First-principles data

When the reaction MoCl5 → MoCl5* (between the inhibitors) at a full inhibitor layer of 1-hexene (bound by BuCHCH2 → C6H11* + ½ H2; 3.4 per nm²) on clean W(110) surface (supercell area 1.48 nm², p$_{gas}$ = 10 Pa) is calculated with transition-state theory on optB88-vdW//r2SCAN+rVV10 (remark: not checked against measurements; from a constrained structure, not a true saddle; the adsorbed precursor is ionized, so this holds only at about one per cell; the inhibitors move aside, over an unknown barrier; the top may be a constrained point on the way into the layer; with estimated vibrations), the log10 of the first-order rate constant for reaction of the adsorbed species, in s⁻¹, at 400 °C is 5.2. We ran transition-state theory on rev-vdW-DF2//r2SCAN+rVV10 on the reaction SiMe(NMe2)3 → SiMe(NMe2)2* + NMe2* (SiMe(NMe2)3 = tris(dimethylamino)(methyl)silane) on a-Al$_2$O$_3$ with a surface OH coverage of 7.2 per nm² (supercell area 1.11 nm², p$_{gas}$ = 10 Pa) (remark: this method missed its lab check on sticking probabilities; a lower path may exist; one patch of a glass that a learned potential made; the slab has a lower form; with estimated vibrations) and found that its log10 of the first-order rate constant for reaction of the adsorbed species, in s⁻¹, at 250 °C is -4.6.